r2SCAN with HSE06 band edges run on AgCuAl2Se4 (I-42m, #121) (remark: only lower bounds) finished: p-type doping limit above the VBM = -0.27 eV, n-type Fermi-level limit below the conduction band edge = 0.83 eV
r2SCAN with HSE06 band edges run on α-BaZn2As2 (Pnma), Zn on Ba's site finished: ZPL energy for hole capture by the -1 charge state = 0.60 eV, structural relaxation energy after a defect of charge -1 captures a hole = 0.50 eV, average phonon energy ⟨ħω⟩ for hole trapping at a defect of charge -1 = 11 meV, lower bound to the Huang-Rhys S factor for hole capture at a centre in charge state -1 = 46.1, classical energy barrier for hole capture by multiphonon emission at charge -1 = 0.00 eV